- Ge1 Si4 (space group R3m), +1.5% axial strain in the [11-20] direction: DFT-PBE hole conductivity effective mass (directional harmonic mean) 0.194 m0
- wurtzite AlN, +3.6% shear deformation between [0001] and [11-20]: DFT (LDA) hole conductivity effective mass (directional harmonic mean) 0.723 m0, elastic strain energy 4.778 meV per atom, shear stress component 4.139 GPa
- Al1 In5 P6 (space group Pm): DFT-PBE hole conductivity effective mass (directional harmonic mean) 0.155 m0
- Cd2B2O5 (space group P-1), +1.5% biaxial strain in the (010) plane: PBE+D3 (remark: doubtful) hole conductivity effective mass (directional harmonic mean) 3.849 m0
- Cd2 S4 Se1 Zn3 (space group R3m), 1.5 GPa: DFT-r2SCAN hole conductivity effective mass (directional harmonic mean) 0.374 m0
- Al1 Bi1 O6 Sc2 (space group R3): revTPSS hole conductivity effective mass (directional harmonic mean) 2.442 m0
- β-Zn2V2O7 (space group C2/m): DFT-PBE hole conductivity effective mass (directional harmonic mean) 1.887 m0
- Hf1 Pt1 Si1 (space group F-43m): DFT (LDA) hole conductivity effective mass (directional harmonic mean) 0.451 m0, GH 72.84 GPa, VRH Young's modulus 193.0 GPa, C11 255.5 GPa, C12 147.4 GPa
- HfSi4C5 (space group P3m1): GFN1-xTB (tight binding) (remark: doubtful) hole conductivity effective mass (directional harmonic mean) 1.755 m0
- NaCl-type SrS, 3 GPa: PBE+D3 hole conductivity effective mass (directional harmonic mean) 0.495 m0
- S3 Se5 Sn4 (space group Cm): r²SCAN+D3(BJ) hole conductivity effective mass (directional harmonic mean) 0.764 m0
- Hf2 K1 La1 O6 (space group Amm2): DFT-PBEsol hole conductivity effective mass (directional harmonic mean) 1.332 m0
- Al1 La2 Ni1 O6 (space group C2/m): DFT-PBE (remark: doubtful: the gap is so narrow that the bands may be inverted) hole conductivity effective mass (directional harmonic mean) 2.312 m0
- Mg1 O8 Zn7 (space group Pm): DFT-PBE hole conductivity effective mass (directional harmonic mean) 0.545 m0
- Na3AsSe4 (space group P-421c): DFT-PBE hole conductivity effective mass (directional harmonic mean) 0.809 m0
- Se3 W1 (space group P4/ncc), ε_biax = -1.5% in the (001) plane: PBE+D3(BJ) hole conductivity effective mass (directional harmonic mean) 0.625 m0, elastic strain energy 5.412 meV per atom, mean in-plane stress σ∥ (positive = tensile) -2.059 GPa
- Br1 Cs1 Ge1 I2 (space group Pmmm), ε_biax = -1% in the (001) plane: DFT-PBEsol hole conductivity effective mass (directional harmonic mean) 0.274 m0, elastic strain energy 1.195 meV per atom, mean in-plane stress σ∥ (positive = tensile) -0.479 GPa
- Sr2TiSnO6 (space group I4/m), on the lattice of Sr2HfSnO6: DFT (LDA) (remark: doubtful) hole conductivity effective mass (directional harmonic mean) 1.820 m0
- Ge5 N8 Si1 (space group F-43m), +1.5% uniaxial deformation along [001], cell otherwise fixed: DFT-PBE (remark: doubtful) hole conductivity effective mass (directional harmonic mean) 0.702 m0
- Sr4ZrTi3O12 (space group Pmmm), at 6 GPa: DFT-PBEsol hole conductivity effective mass (directional harmonic mean) 1.227 m0
- Y2GaN3 (space group I4/mmm): WC hole conductivity effective mass (directional harmonic mean) 0.361 m0, GH 106.5 GPa, VRH Young's modulus 261.7 GPa, C11 305.8 GPa, C12 60.53 GPa
- Cs4 Hg1 P2 (space group R-3m): DFT (LDA) hole conductivity effective mass (directional harmonic mean) 1.024 m0
- Al2 Ga3 In1 N6 (space group R3), ε_biax = +1.5% in the (0001) plane: DFT (LDA) hole conductivity effective mass (directional harmonic mean) 0.492 m0
- MoSeTe (space group P-3m1), +2.4% biaxial strain in the (0001) plane: DFT (LDA) hole conductivity effective mass (directional harmonic mean) 0.879 m0